Calculated properties

Within DFT-PBEsol, the RuRh$_2$Pt (100) surface in I$\bar{4}$m2 (7.6 Å thick film) is found to have a workfunction of 5.33 eV.
Within DFT-PBEsol, the point defect $\mathrm{V_{Pd}}$ (q = 0) (6-fold site) in PdAgO$_2$ in P2/m (vs. pure elements, 24 atoms/cell) is found to have an energy of formation of 3.50 eV.